Simulation summary

DFT (PBE) predicts that LaLuO3 (space group P3m1) (-2.4% biaxial strain in the (0001) plane) (remark: doubtful) has a shortest distance from Lu to its first shell of neighbours of 2.155 Å and a longest distance from Lu to its first shell of neighbours of 2.184 Å.